Simulation summary

| formula | space group | case | theory | remark | result |
|---|---|---|---|---|---|
| Si6C5Ge | P3m1 | - | optB88-vdW | doubtful | density of states within about 0.4 eV of the Fermi level 0.144 states/eV per atom |
| Ti2GeSi3 | P2/c | +3% biaxial strain in the (001) plane, other dimensions held | GGA-PBE | - | density of states within about 0.4 eV of the Fermi level 0.383 states/eV per atom |
| Nb5Si3 | #193 | -2% biaxial strain in the (11-20) plane | LDA | doubtful: the average over energy may be far from the value at the Fermi level itself, and can even change the other way | density of states within about 0.4 eV of the Fermi level 0.684 states/eV per atom |
| FeIr2NbO8 | #44 | - | LAK | - | density of states within about 0.4 eV of the Fermi level 0.265 states/eV per atom; largest spin moment on one atom 1.069 μB |
| Ge2Pb5C5 | P3m1 | - | r²SCAN | - | density of states within about 0.4 eV of the Fermi level 0.347 states/eV per atom |
| ScTaSbP | #187 | P-6m2 order with 30% unlike pairs | GGA-PBEsol | - | density of states within about 0.4 eV of the Fermi level 0.400 states/eV per atom |
| Mn5Si3-type Zr5Si3 | #193 | - | GGA-PBE | - | density of states within about 0.4 eV of the Fermi level 0.547 states/eV per atom |
| Mn3CoNi8 | Pmmm | - | GGA-PBEsol | - | density of states within about 0.4 eV of the Fermi level 1.118 states/eV per atom; spin polarisation near the Fermi level 14.25 %; largest spin moment on one atom 3.082 μB |